Calculated properties

Formula & Symmetry & System & Theory & Remark & Result \\
\hline
K3CoN6O12 & Fm-3 & neutral N vacancy, 44-atom cell, from the pure elements & r²SCAN & - & energy of formation 1.19 eV \\
Zr2VCo3 & P63/mmc & (10-10) surface, 13.0 Å film & r²SCAN & - & surface energy γ 2.43 J/m2 \\
Mo$_{2}$C & P-31m, no. 162 & Mg substituting for Mo (MgMo), 1/18 substitution & PET-OMat-S (machine-learned potential) & - & energy of substitution 0.92 eV \\
GaIn$_{6}$P$_{4}$As$_{3}$ & Cm, no. 8 & neutral interstitial Li atom (Li$_\text{i}$), supercell size: 28 atoms, reference: pure elements & PBEsol & doubtful: it relaxed to a cell whose proportions differ from the given one's by over 8% & energy of formation -0.09 eV \\
SnPbSeTe & P2/m, no. 10 & S substituting for Te (STe) (next to 2 Pb and 4 Sn), 25% S doping & r2SCAN+rVV10+SOC & - & computed energy gap between occupied and unoccupied states 0.000 eV \\
cubic double perovskite ReZnBa$_{2}$O$_{6}$ & - & - & r²SCAN & - & maximum atom-resolved spin moment 0.560 μ_B \\
TiZrSi & - & thin (001)-oriented layer, ~7 Å thick, indexed on the ordered crystal's axes, outermost Zr replaced by Hf & PBEsol & - & average nearest-neighbor distance 2.668 Å; vertical distance between the top and bottom atoms 4.838 Å; nearest-neighbour distance from a substitution site to the rest of the slab 2.688 Å \\
BiTi & P2$_{1}$3, no. 198 & - & PBEsol & - & density of states within about 0.4 eV of the Fermi energy 0.698 states/eV per atom \\
ordered Ga$_{0.75}$Al$_{0.25}$Se & P6$_{3}$mc, no. 186 & neutral Se vacancy defect (VSe) (site 4 of 4), supercell size: 48 atoms, reference: pure elements & optB88-vdW & doubtful: it includes the strain energy of another functional's geometry & energy of formation 2.54 eV \\
GaVHf & Imma, no. 74 & Ti substituting for vanadium (Ti$_\text{V}$), 1/12 substitution & r²SCAN & - & lattice parameter a 5.003 Å; b lattice parameter 5.275 Å; c 7.504 Å; avg. dopant–NN distance (6 neighbors) 2.616 Å; ΔV$_{atom}$/V$_{atom}$ 0.624 % \\
W & - & substitutional Sb dopant (SbW), 1/32 substitution & optB88-vdW & doubtful: it includes the strain energy of another functional's geometry & energy of substitution 2.53 eV \\
AuPd$_{2}$Fe & P4/mmm, no. 123 & (110) surface, 7.8 Å thin film & PBEsol & - & E$_{vac}$ − E$_{F}$ 5.00 eV \\
CuGd$_{2}$RbS$_{4}$ & Cmcm, no. 63 & - & HLE17 & - & maximum atom-resolved spin moment 6.557 μ_B \\
Zn$_{2}$Ni$_{9}$Sb & P4/mmm, no. 123 & P substituting for Sb (PSb), 1/4 substitution & r2SCAN+rVV10 & - & energy of substitution -0.48 eV \\
Fe$_{2}$P$_{2}$O$_{7}$ & P2$_{1}$/c, no. 14 & (010) surface, 4.9 Å thin film & GAM & - & electron affinity (EA) 4.63 eV \\
Sc5CO5 & C2/m & neutral O vacancy (site 3 of 3), 33-atom cell, from the pure elements & HSE06 & doubtful: it includes the strain energy of another functional's geometry & energy of formation 6.73 eV \\
AgZr$_{2}$Sc$_{6}$ & P-62m, no. 189 & (10-10) surface, 7.3 Å thin film & PBEsol & - & surface energy γ 1.61 J/m2 \\
InSc$_{3}$O$_{2}$ & Pmmn, no. 59 & neutral interstitial Sc (Sc$_\text{i}$), supercell size: 24 atoms, reference: pure elements & r²SCAN & - & energy of formation 3.91 eV \\
NiCaSi$_{2}$ & C2/c, no. 15 & As substituting for Si (AsSi) (4-fold site), 1/16 substitution & r²SCAN & - & lattice parameter a 4.108 Å; b lattice parameter 16.69 Å; c 3.921 Å; avg. dopant–NN distance (4 neighbors) 2.368 Å; ΔV$_{atom}$/V$_{atom}$ 0.817 % \\
ZnCu$_{6}$ & R-3, no. 148 & Cd substituting for Zn (CdZn), 1/4 substitution & r2SCAN+SOC & doubtful: it includes the strain energy of another functional's geometry & energy of substitution 0.72 eV \\
Cu$_{2}$GeS$_{3}$ & Imm2, no. 44 & Au substituting for Ge (AuGe), 1/5 substitution & r²SCAN & - & density of states within about 0.4 eV of the Fermi energy 0.317 states/eV per atom \\
Ti4Rh5Al & P4/mmm & (101) surface, 8.6 Å film & HSE06 & - & E$_{vac}$ − E$_{F}$ 3.64 eV \\
TlRbI$_{2}$ & R3m, no. 160 & (11-20) surface, 7.4 Å thin film & HSE06 & - & average nearest-neighbor distance 3.440 Å; film thickness (nucleus to nucleus) 5.023 Å; minimum nearest-neighbour distance 3.365 Å \\
Tl$_{2}$PdBr$_{2}$Cl$_{4}$ & I4/mmm, no. 139 & (101) surface, 11.3 Å thin film & HSE06 & - & computed E$_{gap}$ 1.99 eV \\